formula  case  functional  remark  E(0/-1) − E_V, with E_V of Si₀.₇₅Ge₀.₂₅ [eV]
interstitial H near the interface of SiO2 on Si0.75Ge0.25(110) strained to Si  0.2 Å into the Si0.75Ge0.25 from interface 1, bonded to 1 Si at charge +1, bonded to 1 Si at charge -1  DFT-r2SCAN  one site in one model; a metastable level in HSE06; its rebonding leaves an atom further out short of a bond; its depth differs with its charge; the same calculation in HSE06 missed its lab check  0.09